DFT results

Within hybrid DFT (HSE06), BaNb₈O₁₄ [Pbam] is found to have a theoretical bandgap of 0.86 eV. Cs4Re6S13 [C2/c] was studied in an optimally tuned hybrid with spin-orbit coupling, where its theoretical bandgap equals 2.43 eV.